Calculated properties

α-cristobalite SiO₂(101) slab with single (Q3) silanols at a coverage of 4.9 nm⁻², C atom (in C2H6O2Sb; bonded to 2 H, O and C) of the adsorbed product of the step O-Sb(OEt)2* + H2O → O-Sb(OH)(OEt)* + EtOH (earlier: Sb(OEt)3 binds at O-H and loses OEt as EtOH), coverage 0.61 × 10¹⁴ cm⁻²
functional: r2SCAN ΔSCF on r2SCAN+rVV10 geometries
remark: its lab check passed, but had no case like this; the product may have lower forms; less sure, as electrons probably drifted into a level that the hole pulls down
core-level C 1s binding energy (from the vacuum level of the adsorbate-free surface, calibrated to one measured line): 292.31 eV

Cu(111) (clean surface), C atom (bonded to 2 H and 2 C; one of 2 alike) of intact adsorbed trimethyl(pyrrolidino)silane, coverage 0.67 × 10¹⁴ cm⁻²
functional: RPBE ΔSCF on r2SCAN+rVV10 geometries
remark: its lab check passed, but had no case like this
core-level C 1s binding energy (from the Fermi level, calibrated to one measured line): 284.76 eV

clean cubic TaN(100) in a distorted geometry, C atom (bonded to 3 H and C; one of 4 alike) of intact adsorbed Zr(NEtMe)4, coverage 0.65 × 10¹⁴ cm⁻²
functional: r2SCAN ΔSCF on r2SCAN+rVV10 geometries
remark: its lab check passed, but had no case like this; the thin slab distorts; the surface is metastable, as it has a lower form; the slab is probably too thin, so it may be 0.4 eV off; the hole is probably overscreened in this small cell; a charge-transfer final state, so the main line may lie higher
core-level C 1s binding energy (from the Fermi level, calibrated to one measured line): 286.49 eV

clean (001)-oriented monoclinic HfO₂ surface, C atom (in C6H15O3Si; bonded to 2 H, O and C; C-O 1.49 Å, C-C 1.50 Å) of reacted Si(OEt)4 (split into C6H15O3Si (on Hf and O) and C2H5O (on Hf)), coverage 0.95 × 10¹⁴ cm⁻²
functional: PBEsol ΔSCF on r2SCAN+rVV10 geometries
remark: its lab check passed, but had no case like this; the surface is metastable, as it has a lower form; other products may be lower
core-level C 1s binding energy (from the vacuum level of the adsorbate-free surface, calibrated to one measured line): 292.82 eV

HfO2/SiO2 on Si0.75Ge0.25(001) strained to Si, added C atom (bonded to 1 H at 1.14 Å and 3 Si at 1.93 to 1.95 Å; 2.7 Å into the Si0.75Ge0.25 from the Si0.75Ge0.25/SiO2 interface at the channel's upper face) at C on Si's site with added H (charge -1; 3.0 Å into the Si0.75Ge0.25 from the Si0.75Ge0.25/SiO2 interface at the channel's upper face) in a stack
functional: r2SCAN ΔSCF on HSE06 geometries
remark: atoms' shifts narrowly missed their lab check; one small model of the interface; the alloy is an ordered stand-in
core-level C 1s binding energy (from the valence band maximum of Si0.75Ge0.25, calibrated to one measured line): 283.03 eV

2×1-reconstructed Si(100) slab with both atoms of every dimer singly F-terminated, C atom (in CF2; bonded to 2 F, and to 2 Si of the surface) of reacted CF2 (inserted into a surface Si-Si bond), coverage 0.85 × 10¹⁴ cm⁻²
functional: HSE06 ΔSCF on r2SCAN+rVV10 geometries
remark: other products may be lower
core-level C 1s binding energy (from the vacuum level of the adsorbate-free surface, calibrated to one measured line): 293.83 eV

Mo(110) (clean surface), C atom (in CO; bonded to O, and to 3 Mo of the surface) of the adsorbed product of the step CCTBA → CO* + C11H10Co2O5* (CCTBA dissociates at its Co-C bond), coverage 0.89 × 10¹⁴ cm⁻²
functional: PBEsol ΔSCF on r2SCAN+rVV10 geometries
remark: its lab check passed, but had no case like this; the product may have lower forms
core-level C 1s binding energy (from the Fermi level, calibrated to one measured line): 284.76 eV

clean (110)-oriented RuAl surface, C atom (bonded to 2 H, C and Ru, and to Ru of the surface) of intact adsorbed (2,4-dimethylpentadienyl)(ethylcyclopentadienyl)ruthenium, coverage 1.00 × 10¹⁴ cm⁻²
functional: RPBE ΔSCF on r2SCAN+rVV10 geometries
remark: its lab check passed, but had no case like this; partly dissociated, with a bond stretched by over 18%
core-level C 1s binding energy (from the Fermi level, calibrated to one measured line): 284.27 eV

Co(0001) (clean surface), C atom (bonded to 3 H and C; one of 3 alike) of intact adsorbed GaEt3, coverage 1.19 × 10¹⁴ cm⁻²
functional: PBEsol ΔSCF on r2SCAN+rVV10 geometries
remark: its lab check passed, but had no case like this; at best metastable, as a reacted form is lower
core-level C 1s binding energy (from the Fermi level, calibrated to one measured line): 284.16 eV

clean C54 TiSi₂(001) surface, C atom (bonded to H and 2 C, and to Ti of the surface; one of 4 alike) of intact adsorbed HfCp(NMe2)3, coverage 0.64 × 10¹⁴ cm⁻²
functional: r2SCAN ΔSCF on r2SCAN+rVV10 geometries
remark: its lab check passed, but had no case like this; the thin slab distorts; the surface is metastable, as it has a lower form; partly dissociated, with a bond stretched by over 18%; at best metastable, as a reacted form is lower
core-level C 1s binding energy (from the Fermi level, calibrated to one measured line): 284.55 eV

(2×2)-O_fcc/Ir(111) at θ_O = 0.25, C atom (in C2H6ClSi; bonded to 3 H and Si; one of 2 alike) of reacted SiMe2Cl2 (split into C2H6ClSi (on Ir and O) and Cl (on Ir)), coverage 0.98 × 10¹⁴ cm⁻²
functional: r2SCAN ΔSCF on r2SCAN+rVV10 geometries
remark: its lab check passed, but had no case like this; other products may be lower
core-level C 1s binding energy (from the Fermi level, calibrated to one measured line): 283.58 eV

hydroxylated h-La₂O₃(0001) with 10.0 OH nm⁻², C atom (in C6H17HfN2O; bonded to 3 H and N; one of 2 alike) of the adsorbed product of the step O-Hf(NEtMe)3* + H2O → O-Hf(NEtMe)2(OH)* + HNEtMe (earlier: Hf(NEtMe)4 binds at O-H and loses NEtMe as HNEtMe), coverage 0.83 × 10¹⁴ cm⁻²
functional: r2SCAN ΔSCF on r2SCAN+rVV10 geometries
remark: its lab check passed, but had no case like this; one of several forms of this termination; the surface is metastable, as it has a lower form; the product may have lower forms; a little less sure, as it converged slowly
core-level C 1s binding energy (from the vacuum level of the adsorbate-free surface, calibrated to one measured line): 289.29 eV

pristine β-Ga₂O₃(010), C atom (bonded to H and 2 O, and to O of the surface) of intact adsorbed HCOOH, coverage 0.73 × 10¹⁴ cm⁻²
functional: PBEsol ΔSCF on r2SCAN+rVV10 geometries
remark: its lab check passed, but had no case like this; the surface is metastable, as it has a lower form; at best metastable, as a reacted form is lower; a bond of the surface opens
core-level C 1s binding energy (from the vacuum level of the adsorbate-free surface, calibrated to one measured line): 294.65 eV

bare Si0.5Ge0.5(100), with buckled dimers (p(2×2)), C atom (bonded to H and 2 C, and to Ge of the surface) of intact adsorbed RuCp2, coverage 0.82 per nm²
functional: PBEsol ΔSCF on r2SCAN+rVV10 geometries
remark: its lab check passed, but had no case like this; one random arrangement of the alloy; partly dissociated, with a bond stretched by over 18%
core-level C 1s binding energy (from the vacuum level of the adsorbate-free surface, calibrated to one measured line): 289.31 eV

pristine β-Si₃N₄(0001), C atom (in C12H9Co2O6; bonded to C and 2 Co, and to Si of the surface) of reacted dicobalt hexacarbonyl tert-butylacetylene (split into C12H9Co2O6 (on N and Si) and H (on N)), coverage 0.67 × 10¹⁴ cm⁻²
functional: r2SCAN ΔSCF on r2SCAN+rVV10 geometries
remark: its lab check passed, but had no case like this; the surface is metastable, as it has a lower form; other products may be lower
core-level C 1s binding energy (from the vacuum level of the adsorbate-free surface, calibrated to one measured line): 288.83 eV

OH-terminated m-ZrO₂(-111) (4.5 bridging OH nm⁻²), C atom (bonded to H, 2 C and Pt; one of 3 alike) of intact adsorbed Pt(MeCp)Me3, coverage 0.75 × 10¹⁴ cm⁻²
functional: PBEsol ΔSCF on r2SCAN+rVV10 geometries
remark: its lab check passed, but had no case like this
core-level C 1s binding energy (from the vacuum level of the adsorbate-free surface, calibrated to one measured line): 289.45 eV

AlN(10-10), with one F on each top Al and one H on each top N, C atom (bonded to 3 H and N; one of 8 alike) of intact adsorbed Hf(NMe2)4, coverage 1.08 × 10¹⁴ cm⁻²
functional: r2SCAN ΔSCF on r2SCAN+rVV10 geometries
remark: its lab check passed, but had no case like this
core-level C 1s binding energy (from the vacuum level of the adsorbate-free surface, calibrated to one measured line): 291.37 eV

hydroxylated α-Al2O3(0001), with 5.1 terminal OH and 5.1 bridging OH per nm², C atom (in C3H9Si; bonded to 3 H and Si; one of 3 alike) of reacted SiMe3Cl (split into C3H9Si (on O) and Cl (on Al)), coverage 0.73 per nm²
functional: PBEsol ΔSCF on r2SCAN+rVV10 geometries
remark: its lab check passed, but had no case like this; other products may be lower
core-level C 1s binding energy (from the vacuum level of the adsorbate-free surface, calibrated to one measured line): 290.41 eV

hydroxylated rutile SnO2(110), with 4.7 terminal OH and 4.7 bridging OH per nm², C atom (in C2H3O2; bonded to 2 O and C) of the adsorbed product of the step OH* + AcOH → OAc* + H2O, coverage 0.78 per nm²
functional: PBEsol ΔSCF on r2SCAN+rVV10 geometries
remark: its lab check passed, but had no case like this; the product may have lower forms
core-level C 1s binding energy (from the vacuum level of the adsorbate-free surface, calibrated to one measured line): 293.72 eV

hydroxylated wurtzite ZnO(10-10) with 3.0 terminal OH, 3.0 bridging OH and 3.0 H₂O per nm², C atom (in C5HF6O2; bonded to O and 2 C; one of 2 alike) of reacted hexafluoroacetylacetone (enol) (split into C5HF6O2 (on Zn) and H (on O)), coverage 0.75 × 10¹⁴ cm⁻²
functional: r2SCAN ΔSCF on r2SCAN+rVV10 geometries
remark: its lab check passed, but had no case like this; other products may be lower; less sure, as electrons probably drifted into a level that the hole pulls down
core-level C 1s binding energy (from the vacuum level of the adsorbate-free surface, calibrated to one measured line): 292.20 eV

bare rutile TiO2(110), C atom (in CH3O; bonded to 3 H and O) of the adsorbed product of the step MeOH → OMe* + H* (MeOH dissociates at a bond to H), coverage 0.87 per nm²
functional: PBEsol ΔSCF on r2SCAN+rVV10 geometries
remark: the product may have lower forms
core-level C 1s binding energy (from the vacuum level of the adsorbate-free surface, calibrated to one measured line): 291.84 eV

clean (111)-oriented Cu₂O surface, C atom (in C2F3O2; bonded to 3 F and C) of reacted CF3COOH (split into C2F3O2 (on Cu) and H (on O)), coverage 0.81 × 10¹⁴ cm⁻²
functional: r2SCAN ΔSCF on r2SCAN+rVV10 geometries
remark: its lab check passed, but had no case like this; another termination may be more stable; the surface is metastable, as it has a lower form; includes a rearrangement of the slab; other products may be lower; less sure, as electrons probably drifted into a level that the hole pulls down
core-level C 1s binding energy (from the vacuum level of the adsorbate-free surface, calibrated to one measured line): 297.02 eV

W(110) (clean surface), C atom (bonded to O and W; one of 3 alike) of intact adsorbed W(CO)6, coverage 0.88 × 10¹⁴ cm⁻²
functional: PBEsol ΔSCF on r2SCAN+rVV10 geometries
remark: its lab check passed, but had no case like this; partly dissociated, with a bond stretched by over 18%; at best metastable, as a reacted form is lower
core-level C 1s binding energy (from the Fermi level, calibrated to one measured line): 286.05 eV

GaN(0001), with OH on three in four of the top Ga atoms and H2O on the rest, C atom (in C5H16NSi, which has no bond to the surface; bonded to 3 H and Si; C-Si 1.87 Å) of reacted SiMe3(NMe2) (turned into C5H16NSi (with H from the slab, with no bond to the surface)), coverage 0.95 per nm²
functional: r2SCAN ΔSCF on r2SCAN+rVV10 geometries
remark: its lab check passed, but had no case like this; the slab has an unscreened polarization field; the surface is metastable, as it has a lower form; the slab's own field lowers the top's lines by roughly 0.2 eV against the substrate's; other products may be lower
core-level C 1s binding energy (from the vacuum level of the adsorbate-free surface, calibrated to one measured line): 290.75 eV

amorphous Ta₂O₅ bearing 4.7 OH groups per square nanometer, C atom (in C6H16HfN2; bonded to 2 H, N and C; one of 2 alike) of the adsorbed product of the step O-H* + O-Hf(NEtMe)3* → (O)2Hf(NEtMe)2* + HNEtMe (earlier: Hf(NEtMe)4 binds at O-H and loses NEtMe as HNEtMe), coverage 0.79 × 10¹⁴ cm⁻²
functional: HSE06 ΔSCF on r2SCAN+rVV10 geometries
remark: its lab check passed, but had no case like this; one small patch, and a learned potential made the glass; the surface is metastable, as it has a lower form; the product may have lower forms
core-level C 1s binding energy (from the vacuum level of the adsorbate-free surface, calibrated to one measured line): 290.41 eV

fluorinated bixbyite In2O3(111), with 3.4 bridging F per nm², C atom (in C5HF6O2; bonded to 3 F and C; one of 2 alike) of reacted hexafluoroacetylacetone (enol) (split into C5HF6O2 (on In) and H (on O)), coverage 0.56 per nm²
functional: HSE06 ΔSCF on r2SCAN+rVV10 geometries
remark: its lab check passed, but had no case like this; other products may be lower
core-level C 1s binding energy (from the vacuum level of the adsorbate-free surface, calibrated to one measured line): 298.15 eV

bare MgO(100), C atom (bonded to 3 H and C; one of 2 alike) of intact adsorbed AlMe2(OiPr), coverage 0.71 per nm²
functional: r2SCAN ΔSCF on r2SCAN+rVV10 geometries
remark: its lab check passed, but had no case like this
core-level C 1s binding energy (from the vacuum level of the adsorbate-free surface, calibrated to one measured line): 289.31 eV

monoclinic ZrO2(010) between TiN(001) electrodes with 5.5 more O per nm², added C atom (bonded to 5 Ti at 2.08 to 2.17 Å; in the electrode's outer plane) at C on N's site (in the electrode's outer plane) in a stack
functional: r2SCAN ΔSCF
remark: atoms' shifts narrowly missed their lab check; one small model of the interface; the oxide's binding energies are probably too high
core-level C 1s binding energy (from the Fermi level, calibrated to one measured line): 281.78 eV

clean NiSi(010) (Pnma setting, b the shortest axis), C atom (bonded to 3 H and C; one of 9 alike) of intact adsorbed Ta(NtBu)(NEt2)3, coverage 0.44 × 10¹⁴ cm⁻²
functional: PBEsol ΔSCF on r2SCAN+rVV10 geometries
remark: its lab check passed, but had no case like this; the thin slab distorts; the surface is metastable, as it has a lower form
core-level C 1s binding energy (from the Fermi level, calibrated to one measured line): 285.57 eV

bare Ge(100), with buckled dimers (p(2×2)), C atom (bonded to O and Co; one of 2 alike) of intact adsorbed CoCp(CO)2, coverage 0.78 per nm²
functional: r2SCAN ΔSCF on r2SCAN+rVV10 geometries
remark: its lab check passed, but had no case like this; less sure, as electrons probably drifted into a level that the hole pulls down
core-level C 1s binding energy (from the vacuum level of the adsorbate-free surface, calibrated to one measured line): 292.44 eV

surface-hydroxylated bixbyite-structured Y₂O₃(111) bearing 3.1 bridge-bonded OH per nm², C atom (in C2H5O; bonded to 3 H and C) of reacted EtOH (split into C2H5O (on Y) and H (on O)), coverage 0.52 × 10¹⁴ cm⁻²
functional: PBEsol ΔSCF on r2SCAN+rVV10 geometries
remark: its lab check passed, but had no case like this; other products may be lower
core-level C 1s binding energy (from the vacuum level of the adsorbate-free surface, calibrated to one measured line): 289.03 eV

bare zinc-blende ZnS(110), C atom (bonded to 3 H and C) of intact adsorbed EtSH, coverage 0.82 × 10¹⁴ cm⁻²
functional: PBEsol ΔSCF on r2SCAN+rVV10 geometries
remark: its lab check passed, but had no case like this
core-level C 1s binding energy (from the vacuum level of the adsorbate-free surface, calibrated to one measured line): 290.54 eV